Calculated properties

α-cristobalite SiO2(101) with 4.9 single silanols per nm², band of the skeletal bend at CH bonded to two C and Hf (mixed with the bend of CH bonded to two C and Hf; skeletal bend at Hf bonded to 11 C and O; the higher in wavenumber of 2 such; 4 modes per cell) at the reacting site after the step O-H* + HfCp2Me2 → O-Hf(C5H5)2Me* + CH4, 1.6 nm² cell by r2SCAN+rVV10 (remark: such values missed their lab check in r2SCAN+rVV10; the product may have lower forms) => lowest harmonic frequency in the band 857 cm⁻¹, position of the band's highest-lying mode in the harmonic approximation 864 cm⁻¹